DFT results

## otherwise H-terminated Si(110), band of the Si-C stretch of CH3 bonded to Si (mixed with the wag of SiH2 bonded to C and Si; one mode per cell) at the reacting site before the step SiH2CH3* → SiH* + CH4(g) (at two bonded surface atoms (Si-SiH2CH3 and Si-H)), simulation cell of 1.3 nm²
r²SCAN+rVV10 results
harmonic frequency: 701 cm⁻¹
harmonic frequency with H replaced by D: 630 cm⁻¹

## amorphous SiO2 with 4.1 OH/nm², band of the torsion of OH bonded to Si (2 modes per cell) at the reacting site before the step O-H* + O-MoCl4* → (O)2MoCl3* + HCl (earlier: MoCl5 binds at O-H and loses Cl as HCl), simulation cell of 1.5 nm²
PBEsol results
remark: such values missed their lab check in r2SCAN+rVV10; one small patch, and a learned potential made the glass
harmonic band position averaged over modes with intensities as weights: 470 cm⁻¹